Simulation summary

Calculations on Sb2S (P-3m1) with r2SCAN+D4 yield an E_f of -0.11 eV per atom.

With r2SCAN+rVV10, we obtain for RbAgHfSe₃ (P2₁/m, No. 11) an E_f of -1.25 eV per atom.

With hybrid DFT (HSE06), we obtain for HgIn₄P₄S (R3m, No. 160) an E_f of -0.33 eV per atom.

Calculations on BaMgSb₂ (I4/mmm, No. 139) with r2SCAN+rVV10 yield an E_f of -0.93 eV per atom.

Calculations on NaAuTe (P63/mmc) with r2SCAN+rVV10 yield an E_f of -0.58 eV per atom.

With DFT (r2SCAN), we obtain for NbNi5Cu2 (I4/mmm) an E_f of -0.11 eV per atom.

With r2SCAN+rVV10, we obtain for Ba₂SrThTe₇ (Imm2, No. 44) an E_f of -1.52 eV per atom.

Calculations on Y₂Cu₂Tl (Cmmm, No. 65) with DFT (r2SCAN) yield an E_f of -0.37 eV per atom.